With DFT (PBEsol), we obtain for a neutral Se-site vacancy (site 3 of 3) in ordered CdS0.5Se0.5 (space group P3m1, no. 156) (calculated in a cell of 36 atoms) a mean outward shift of the defect site's first shell of neighbours of -0.524 Å and a largest shift of a host atom of 0.578 Å.